## Y6Pd5Au intermetallic (space group #71)
r²SCAN results
distance between the nearest yttrium and palladium atoms: 3.02 Å
distance between the nearest yttrium and gold atoms: 3.06 Å